* Ti2Co3Cu [R-3m]: r2SCAN (remark: doubtful) transverse speed of sound in a polycrystal 2.954 km/s, elastic Debye temperature 421.8 K
* CdSnZn2Te4 [Ama2]: SevenNet-l3i5 (machine-learned potential) transverse speed of sound in a polycrystal 1.137 km/s, elastic Debye temperature 117.3 K
* CrPd5Cu2 [I4/mmm]: PBEsol (remark: not the ground state) transverse speed of sound in a polycrystal 2.518 km/s, elastic Debye temperature 352.7 K
* TaPd2 [Immm]: PBEsol transverse speed of sound in a polycrystal 2.466 km/s, elastic Debye temperature 332.0 K
* VHg5Ag2 [I4/mmm]: PBEsol transverse speed of sound in a polycrystal 1.209 km/s, elastic Debye temperature 152.3 K
* MgAg2GeSe4 [P1]: PET-MAD-S 1.6 (machine-learned potential) transverse speed of sound in a polycrystal 1.626 km/s, elastic Debye temperature 184.4 K
* CoNi2In3 [P-3m1]: PBEsol transverse speed of sound in a polycrystal 1.961 km/s, elastic Debye temperature 268.2 K
* ordered Ga0.5Al0.5P0.75Sb0.25 [R3m]: r2SCAN transverse speed of sound in a polycrystal 3.516 km/s, elastic Debye temperature 411.9 K
* K2AgAuSe2 [C2/m]: PBEsol transverse speed of sound in a polycrystal 1.252 km/s, elastic Debye temperature 135.7 K
* CaCd2S3 [C2/m], lattice fixed to that of CaMg2S3: HSE12 transverse speed of sound in a polycrystal 2.952 km/s, elastic Debye temperature 366.7 K
* CdAuF5 [P-1]: r2SCAN transverse speed of sound in a polycrystal 1.455 km/s, elastic Debye temperature 191.8 K
* Cu2ZnTiS2Se2 [Fmm2]: BEEF-vdW transverse speed of sound in a polycrystal 2.094 km/s, elastic Debye temperature 253.0 K
* V2CrRh9 [P4/mmm], lattice fixed to that of V2CrCo9: r2SCAN transverse speed of sound in a polycrystal 4.963 km/s, elastic Debye temperature 756.9 K
* CaPd6Bi [Cmmm], Cmmm ordering: SevenNet-l3i5 (machine-learned potential) transverse speed of sound in a polycrystal 1.898 km/s, elastic Debye temperature 244.1 K
* BaAuSn [Pnma]: PBEsol transverse speed of sound in a polycrystal 1.561 km/s, elastic Debye temperature 172.1 K
* CsRbAgBi [Ama2]: r2SCAN transverse speed of sound in a polycrystal 0.993 km/s, elastic Debye temperature 95.22 K